First-principles data

monoclinic NaSbS2 / r2SCAN / band center of the strongest IR absorption: 128 cm-1 / integrated intensity of the strongest infrared absorption band: 533 km/mol / ΣI_IR: 1724 km/mol / frequency of the highest polar LO mode: 342 cm-1
orthorhombic ScNbPt2Sn2 in #31 / r2SCAN (remark: signs depend on the cell's orientation) / SHG tensor component d33: -22.7 pm/V / SHG tensor component d32: -18.5 pm/V / SHG tensor component d31: -15.6 pm/V
Ba4Mn3O10 in Cmce, at 600 K / r2SCAN+U / intragranular κ_lat along the a axis (grain size 100 nm): 1.8 W/mK / lattice thermal conductivity along the b axis within a single 100 nm grain: 1.1 W/mK / lattice thermal conductivity κL of an individual 100 nm crystallite along the c axis: 1.7 W/mK
hexagonal BaPdAs in #187 / r2SCAN / ρ (I ∥ a) at room temperature: 22 μΩ cm / resistivity parallel to c at room temperature: 410 μΩ cm
NiSi64 in P-43m, electrons / r2SCAN with spin–orbit coupling (remark: The undoped crystal's own electrons and holes change the coefficient by 10 μV/K or more up to 10¹⁸ per cm³ at 600 K and up to 10¹⁹ at 900 K, and the second set's often at heavier doping and lower temperature too. Those values hang on the gap, and on giving electrons and holes the same relaxation time. HSE06 gives these bands a gap of 0.98 eV) / 900 K Seebeck coefficient when doped to 1e+18 carriers per cubic centimeter: -106 uV/K / 900 K Seebeck coefficient when doped to 1e+19 carriers per cubic centimeter: -296 uV/K / 900 K Seebeck coefficient when doped to 1e+20 carriers per cubic centimeter: -224 uV/K / 900 K Seebeck coefficient when doped to 1e+21 carriers per cubic centimeter: -101 uV/K
monticellite (CaMgSiO4) in #62 / r2SCAN / band center of the strongest IR absorption: 874 cm-1 / integrated intensity of the strongest infrared absorption band: 710 km/mol / ΣI_IR: 4226 km/mol / frequency of the highest polar LO mode: 1048 cm-1
Sc3InS6 in R3, holes / HSE06 with spin–orbit coupling / 900 K Seebeck coefficient when doped to 1e+18 carriers per cubic centimeter: 728 uV/K / 900 K Seebeck coefficient when doped to 1e+19 carriers per cubic centimeter: 530 uV/K / 900 K Seebeck coefficient when doped to 1e+20 carriers per cubic centimeter: 338 uV/K / 900 K Seebeck coefficient when doped to 1e+21 carriers per cubic centimeter: 169 uV/K
monoclinic GaNbO4 in #12, at 300 K / r2SCAN / 50% quantile of the κL-weighted phonon frequency distribution: 64 cm-1 / 90% quantile of the κL-weighted phonon frequency distribution: 242 cm-1
tetragonal HfSnO4 in #119, at 300 K / r2SCAN / lattice thermal conductivity: 21 W/mK / monoisotopic lattice thermal conductivity: 21 W/mK / κL at 100 nm grain size: 13 W/mK / phonon thermal diffusivity: 9.2 mm²/s / isochoric heat capacity Cv: 2.26 MJ/(m³ K) / anharmonic phonon line width in % of frequency (heat-capacity-weighted average): 1.0
orthorhombic Ag2SeO4 in #70, conduction-band electrons / r2SCAN with spin–orbit coupling (remark: The undoped crystal's own electrons and holes change the coefficient by 10 μV/K or more up to 10¹⁸ per cm³ at 900 K, and the second set's often at heavier doping and lower temperature too. Those values hang on the gap, and on giving electrons and holes the same relaxation time. r2SCAN usually makes a gap too narrow. HSE06 gives these bands a gap of 2.16 eV) / 300 K Seebeck coefficient when doped to 1e+18 carriers per cubic centimeter: -364 uV/K / 300 K Seebeck coefficient when doped to 1e+19 carriers per cubic centimeter: -178 uV/K / 300 K Seebeck coefficient when doped to 1e+20 carriers per cubic centimeter: -52 uV/K
triclinic Ca4TiN4 in #2 / r2SCAN / mean Ca on-site force constant: 129 N/m / mean Ti on-site force constant: 431 N/m / mean N on-site force constant: 167 N/m
cubic CuAlCr4S8 in #216, at 300 K / r2SCAN / frequency ω at which the normalized cumulative κL of 100 nm grains reaches 50%: 77 cm-1 / frequency ω at which the normalized cumulative κL of 100 nm grains reaches 90%: 199 cm-1
cubic Sm2Zr2O7 in #227 / r2SCAN / Sm phonon band center: 114 cm-1 / Zr phonon band center: 222 cm-1 / O phonon band center: 407 cm-1
triclinic Ag2Mo2O7 / r2SCAN with spin–orbit coupling / Seebeck coefficient S of the undoped material at 900 K: -342 uV/K
monoclinic C2H8Co2O8P2 in #14 / r2SCAN+rVV10 / highest phonon frequency ω_max: 3618 cm-1 / highest zone-centre LO frequency: 3618 cm-1
hexagonal NaBeSb in #194 / HSE06 with spin–orbit coupling / ratio of a-axis electrical conductivity to relaxation time at 900 K without doping: 0.0067 ×10¹⁸ per Ω m s / σcc/τ at zero doping and T = 900 K: 0.0029 ×10¹⁸ per Ω m s
orthorhombic BeSeO3·H2O in #19 / r2SCAN (remark: signs depend on the cell's orientation) / e14 component of the piezoelectric stress tensor: 0.16 C/m² / e25 component of the piezoelectric stress tensor: 0.08 C/m² / e36 component of the piezoelectric stress tensor: -0.04 C/m²
triclinic ordered TiGe0.25Si1.75 in #2, at 600 K / r2SCAN / 50% quantile of the κL-weighted phonon frequency distribution: 106 cm-1 / 90% quantile of the κL-weighted phonon frequency distribution: 274 cm-1
orthorhombic BaLaAuTeSe2 in #63 / r2SCAN+rVV10 (remark: has imaginary modes) / phonon ω_min (imaginary modes negative): -23 cm-1 / highest phonon frequency ω_max: 181 cm-1 / highest zone-centre LO frequency: 181 cm-1
GeSe2 in Fdd2 / r2SCAN and r2SCAN+rVV10 (remark: signs depend on the cell's orientation) / ionic part of the EO coefficient r51: 1.76 pm/V / ionic part of the EO coefficient r13: 0.44 pm/V / ionic part of the EO coefficient r33: 0.89 pm/V / ionic part of the EO coefficient r23: -1.03 pm/V / ionic part of the EO coefficient r42: -0.67 pm/V
orthorhombic Ba4AlSbO8 in #65 / r2SCAN / atomic volume: 15.3 Å³ per atom
monoclinic AgNiCoF6 in #15 / r2SCAN+U and HSE06 / static k value: 6.6
orthorhombic LaI3 in #63, at 600 K / r2SCAN+rVV10 / frequency ω at which the normalized cumulative κL of 100 nm grains reaches 50%: 37 cm-1 / frequency ω at which the normalized cumulative κL of 100 nm grains reaches 90%: 100 cm-1
Cd2BeO3 in Cmc21, electrons / r2SCAN with spin–orbit coupling / maximum power factor divided by relaxation time at room temperature: 2.1 ×10¹⁰ W/(m K² s) / maximum power factor divided by relaxation time at 600 K: 5.7 ×10¹⁰ W/(m K² s) / maximum power factor divided by relaxation time at 900 K: 10 ×10¹⁰ W/(m K² s)
orthorhombic NaAlO2 in #33, hole-type charge carriers / HSE06 with spin–orbit coupling / 300 K Seebeck coefficient when doped to 1e+18 carriers per cubic centimeter: 764 uV/K / 300 K Seebeck coefficient when doped to 1e+19 carriers per cubic centimeter: 566 uV/K / 300 K Seebeck coefficient when doped to 1e+20 carriers per cubic centimeter: 369 uV/K / 300 K Seebeck coefficient when doped to 1e+21 carriers per cubic centimeter: 180 uV/K
Sr3Al3TaSi2O14 in P321, electrons / HSE06 with spin–orbit coupling / 600 K Seebeck coefficient when doped to 1e+18 carriers per cubic centimeter: -774 uV/K / 600 K Seebeck coefficient when doped to 1e+19 carriers per cubic centimeter: -576 uV/K / 600 K Seebeck coefficient when doped to 1e+20 carriers per cubic centimeter: -377 uV/K / 600 K Seebeck coefficient when doped to 1e+21 carriers per cubic centimeter: -173 uV/K
tetragonal CaLaMo2O8 in #82 / r2SCAN+U and HSE06 / frequency of the highest polar LO mode: 884 cm-1
AlSiO3(OH) in P21/c, at 300 K / r2SCAN / lattice thermal conductivity: 16 W/mK / monoisotopic lattice thermal conductivity: 16 W/mK / κL at 100 nm grain size: 11 W/mK / phonon thermal diffusivity: 5.6 mm²/s / isochoric heat capacity Cv: 2.89 MJ/(m³ K) / anharmonic phonon line width in % of frequency (heat-capacity-weighted average): 0.88
monoclinic LaBi3Ti3O12 in #7 / HSE06 / electronic dielectric constant: 5.53 / real part of the refractive index: 2.35 / birefringence: 0.065 / R (below Eg): 0.163 / electronic polarizability αe: 35.0 Å³ per formula unit
orthorhombic MgP2 in #33 / r2SCAN / electronic dielectric constant: 6.79 / lattice contribution to the permittivity ε_latt: 1.70 / real part of the refractive index: 2.61 / birefringence: 0.304 / R (below Eg): 0.198 / electronic polarizability αe: 10.9 Å³ per formula unit
GaGeAsS in P3m1, at 600 K / r2SCAN+rVV10 / frequency ω at which the normalized cumulative κL of 100 nm grains reaches 50%: 76 cm-1 / frequency ω at which the normalized cumulative κL of 100 nm grains reaches 90%: 129 cm-1
NdEr3S6 in P21/m, at 600 K / r2SCAN / median phonon mean free path for heat conduction: 18 nm / thermal-conductivity-weighted median phonon group velocity: 2.2 km s⁻¹ / τ_median of heat-conducting phonons: 8.3 ps